Formula  Space group  Theory  DOS within ~0.2 eV of E_F [states/eV per atom]
Ta2Mo5  R-3m  r²SCAN  0.436